Task: estimate the r²SCAN result for NbCrSi (Pnma).
Answer: Nb 4d partial density of states at the Fermi level per eV per Nb atom 0.34, Cr 3d partial density of states at the Fermi level per eV per Cr atom 0.31 and Si 3p partial density of states at the Fermi level per eV per Si atom 0.053

Q: What does r²SCAN give for SrY3Zn4 (P4/mmm, #123)?
A: The modulus of rigidity (G) is 31.0 GPa, the Young's modulus E is 78.1 GPa, the Poisson's ratio is 0.26, the volumetric mass density is 5.33 g cm⁻³, the bulk modulus −V(∂P/∂V) is 54.1 GPa and the universal anisotropy index A^U is 0.39.

Q: What does r²SCAN give for Nb2VZn (P4/mmm, #123)?
A: The intensity reflection coefficient at 450 nm is 55 %, the intensity reflection coefficient at 550 nm is 55 %, the intensity reflection coefficient at 633 nm is 59 % and the intensity reflection coefficient at 650 nm is 59 %.

Task: estimate the r²SCAN result for Zr3Ir2AuZn3 (P-62m, #189).
Answer: average net Bader charge per Zr atom 1.69 e, average net Bader charge per Ir atom -1.92 e, average net Bader charge per Au atom -1.28 e and average net Bader charge per Zn atom 0.02 e

Q: What does r²SCAN give for CaScNi2Ga (Imm2, #44)?
A: The width of the photon-energy range with hyperbolic dispersion is 0.00 eV and the average interband ε₂ between 800 and 2500 nm is 28.

Task: estimate the r²SCAN result for Cs2CdV2O6Cl2 (Cm, #8).
Answer: elastic constant C46 -0.4 GPa

Q: What does r2SCAN+U give for Ni3Cr2O8 (C2221, #20)?
A: The hole effective mass along c is 2.4 m₀, the m*_h,a is 5.1 m₀ and the m*_h,b is 6.4 m₀.

Q: What does r²SCAN give for TaNb5Ru2 (I4/mmm, #139)?
A: The density of states at the Fermi level is 0.46 per eV per atom.

Task: estimate the r²SCAN result for HfTi2Pd (P4mm, #99).
Answer: intensity reflection coefficient at 450 nm 49 %, intensity reflection coefficient at 550 nm 56 %, intensity reflection coefficient at 633 nm 62 % and intensity reflection coefficient at 650 nm 63 %

Task: estimate the r²SCAN result for Pd5Pt4Ga4 (I4/m).
Answer: mean Bader atomic volume of palladium 15.8 Å3, mean Bader atomic volume of platinum 17.7 Å3 and mean Bader atomic volume of gallium 10.7 Å3

Q: What does r²SCAN give for ZrNbC2 (R-3m)?
A: The unscreened free-carrier plasma energy ħω_p is 5.69 eV, the minimum principal-axis bare plasma energy ħω_p,min is 5.57 eV, the lowest bulk plasmon energy is 17.10 eV, the solar absorptance at zero transmittance is 48 %, the T_vis of a 10 nm film is 49 % and the width of the photon-energy range with hyperbolic dispersion is 0.00 eV.

Task: estimate the r²SCAN result for TlZr2TaO8 (Cmmm, #65).
Answer: V/N 12.9 Å³ per atom

Q: What does r²SCAN give for BaIr3Si2 (P6/mmm, #191)?
A: The EFG tensor eigenvalue V_zz for Ba is 18.7 ×10²¹ V/m², the EFG asymmetry (Ba) is 0.00, the Ba NQCC (absolute value) is 107 MHz, the position of the highest-frequency peak in the barium NQR spectrum is 53.3 MHz, the EFG tensor eigenvalue V_zz for Si is -2.08 ×10²¹ V/m² and the EFG asymmetry (Si) is 0.00.

Q: What does r2SCAN+U give for PbGaPuO5 (C2/c, #15)?
A: The valence band edge splitting ΔE_v between spin channels is 0.45 eV and the spin splitting between the conduction band edges is 0.49 eV.

Q: What does r2SCAN+rVV10 give for NaAsTe2 (C2, #5)?
A: The m_e* is 0.29 m₀.

Task: estimate the r²SCAN result for ZrCoGa2 (I4mm, #107).
Answer: Zr 4d partial density of states at the Fermi level per eV per Zr atom 0.49, Co 3d partial density of states at the Fermi level per eV per Co atom 0.87, Ga 4s partial density of states at the Fermi level per eV per Ga atom 0.013 and Ga 4p partial density of states at the Fermi level per eV per Ga atom 0.21

Task: estimate the r2SCAN+rVV10 result for C10H32CuN2O14P4 (P-1, #2).
Answer: energy separation to the next valence band of the same spin 0.41 eV and E_VBM − E_VBM(opposite spin) 0.10 eV

Q: What does r²SCAN give for Co2MnAl (P4/mmm)?
A: The elastic constant C11 is 384 GPa, the elastic constant C12 is 52.4 GPa, the elastic constant C13 is 146 GPa, the elastic constant C33 is 311 GPa, the elastic constant C44 is 170 GPa and the elastic constant C66 is 69.2 GPa.

Task: estimate the HSE06 result for Cs2CoTeO6 (C2/m, #12).
Answer: calculated E_g 2.90 eV

Q: What does r2SCAN+rVV10 give for C4H2Cl2O3 (P-1, #2)?
A: The heat of formation is -0.56 eV per atom.

Task: estimate the r²SCAN result for GdY(PO4)2 (I-4m2, #119).
Answer: Weiss constant θ -0.15 K

Task: estimate the HSE06 result for CsLiTcBr6 (P312).
Answer: calculated minimum direct band gap 2.90 eV

Task: estimate the r²SCAN result for Ca3LaAl8 (R3m, #160).
Answer: Ca 3d partial density of states at the Fermi level per eV per Ca atom 0.37, La 5d partial density of states at the Fermi level per eV per La atom 0.70, La 4f partial density of states at the Fermi level per eV per La atom 0.073 and Al 3p partial density of states at the Fermi level per eV per Al atom 0.30

Task: estimate the HSE06 result for La2CoAlO6 (R-3, #148).
Answer: calculated minimum direct band gap 3.99 eV and calculated band gap with SOC 3.98 eV